Calculated properties

1. ordered Ba2Hf0.5Zr0.5PbO6 (I4/mmm, tetragonal): r2SCAN meta-GGA CBM effective mass 0.22 m₀
2. InGaAlSbAs2 (Pm): r2SCAN meta-GGA CBM effective mass 0.05 m₀
3. ordered Ge0.5Si0.5O2 (F222, orthorhombic): DFT (PBE) CBM effective mass 0.39 m₀
4. CuCs3O (P63/mmc, hexagonal): DFT (PBEsol) CBM effective mass 0.54 m₀